DFT results

Formula  Space group  Method  Result
cesium thallium molybdenum bromide (Cs2TlMoBr6)  Fm-3m  r²SCAN+U+rVV10  highest ν_NQR(Mo) 0.005 MHz; Vzz(Br) 24.7 ×10²¹ V/m²; ηQ(Br) 0.00; Br quadrupolar coupling magnitude 185 MHz; highest ν_NQR(Br) 92.3 MHz
rubidium lithium hafnium oxide (Rb2Li2HfO4)  C2/m  r²SCAN  n-type DOS effective mass 1.3 m_0; conduction-band effective DOS at 300 K 3.5e+19 cm⁻³; energy offset of the second conduction band from the first 0.96 eV; effective hole mass 3.1 m_0; DOS effective mass m*_DOS (holes) 3.3 m_0; 300 K effective density of valence-band states NV 1.5e+20 cm⁻³